Simulation summary

compound; symmetry; functional; shortest Fe–O distance [Å]; shortest Nb–O distance [Å]; shortest Ba–O distance [Å]
Ba3Fe2NbO9; P-3m1; r²SCAN+U; 1.99; 2.00; 2.82